Simulation summary

Cu3Co3V2 [C2/m, no. 12], -3% uniaxial strain along [001] by DFT-PBE → calculated band gap E_g 0.00 eV
GaPtMn [P6_3/mmc, no. 194], -1.6% biaxial strain in the (0001) plane by TPSS → calculated band gap E_g 0.00 eV